First-principles data

polar orthorhombic (Pca21) ZrO2, (011) film at +2% biaxial strain, uniform polarization reversal through the tetragonal structure by r2SCAN+rVV10 (remark: not checked against measurements) => switching barrier Eb 43.6 meV per formula unit, Ps = ΔP/2 along the c axis 47.7 μC cm⁻², out-of-plane spontaneous polarisation 33.0 μC cm⁻²
wurtzite AlN with Y on 8.33% of the cation sites, (0001) film at -3% biaxial strain, one quasi-random Al44Y4N48 cell, lowest unconstrained path found for polarization reversal in 48 formula units by DFT-PBEsol (remark: not checked against measurements) => switching barrier Eb 76.2 meV per formula unit
wurtzite AlN with Ca on 8.33% of the cation sites and Hf on 8.33% of the cation sites, (0001) film at -3% biaxial strain, one quasi-random Al40Ca4Hf4N48 cell, uniform polarization reversal through the layered hexagonal structure by DFT (LDA) (remark: not checked against measurements) => switching barrier Eb 566.4 meV per formula unit, relative energy of the reversed state (initial state = 0, dopants not redistributed) 17.8 meV per formula unit, Ps = ΔP/2 along the c axis 140.2 μC cm⁻²
Pca2₁ Hf0.5Zr0.5O2 with 6.25% Lu on cation sites, compensated by vacancies on 1.56% of O sites, (001) film with εxx = εyy = +2% in the film plane, one Hf15Zr15Lu2O63 SQS supercell, homogeneous reversal, former spacer layers carrying the polarization afterwards and former polar layers acting as spacers by r2SCAN+rVV10 (remark: not checked against measurements; the path passes a structure below both polar states) => switching barrier Eb 17.2 meV per formula unit
Sr and Sn co-doped wurtzite GaN (16.7% and 16.7% of cation sites, respectively), fully relaxed, one Ga32Sr8Sn8N48 SQS, uniform switching through the layered hexagonal (P6_3/mmc) structure by DFT (LDA) (remark: not checked against measurements) => switching barrier Eb 347.9 meV per formula unit, relative energy of the reversed state (initial state = 0, dopants not redistributed) -8.7 meV per formula unit, Ps = ΔP/2 along the c axis 119.5 μC cm⁻²
antimony-doped wurtzite AlN (8.33% of cation sites), zero stress, single Al44Sb4N48 SQS, lowest-energy unconstrained switching path found, 48 f.u. reversed by HSE06 on r2SCAN+rVV10 geometries (remark: not checked against measurements; may not be the barrier out of the starting state; the saddle is unconfirmed) => switching barrier Eb 76.2 meV per formula unit
calcium-doped wurtzite ZnO (16.7% of cation sites), zero stress, single Zn40Ca8O48 SQS, lowest-energy unconstrained switching path found, 48 f.u. reversed by DFT (r2SCAN) (remark: not checked against measurements) => switching barrier Eb 45.4 meV per formula unit
wurtzite GaN with Ca on 25% of the cation sites and Sn on 25% of the cation sites, stress-free, one quasi-random Ga24Ca12Sn12N48 cell, uniform polarization reversal through the layered hexagonal structure by HSE06 on r2SCAN+rVV10 geometries (remark: not checked against measurements) => switching barrier Eb 250.3 meV per formula unit
Mg and Sn co-doped wurtzite GaN (8.33% and 8.33% of cation sites, respectively), zero stress, single Ga40Mg4Sn4N48 SQS, lowest-energy unconstrained switching path found, 48 f.u. reversed by HSE06 on r2SCAN+rVV10 geometries (remark: not checked against measurements) => switching barrier Eb 102.3 meV per formula unit
polar orthorhombic (Pca21) ZrO2 with Zn on 3.12% of the cation sites and compensating vacancies on 1.56% of the O sites, (111) film at -2% biaxial strain, one quasi-random Zr31ZnO63 cell, lowest unconstrained path found for polarization reversal in 32 formula units by DFT-PBEsol (remark: not checked against measurements) => switching barrier Eb 18.3 meV per formula unit
Pca2₁ Hf0.5Zr0.5O2 with an uncompensated oxygen-vacancy concentration of 1.56% of the O sublattice, (111) film under +2% biaxial strain, one quasirandom Hf16Zr16O63 supercell, lowest of the unconstrained polarization-reversal paths found, 32 f.u. reversed by HSE06 on r2SCAN+rVV10 geometries (remark: not checked against measurements; the saddle is unconfirmed; may be too low; a path that begins at a vacancy wasn't tried) => switching barrier Eb 25.0 meV per formula unit
wurtzite GaN with Be on 25% of the cation sites and Hf on 25% of the cation sites, stress-free, one quasi-random Ga24Be12Hf12N48 cell, lowest unconstrained path found for polarization reversal in 48 formula units by HSE06 on r2SCAN+rVV10 geometries (remark: not checked against measurements) => switching barrier Eb 58.0 meV per formula unit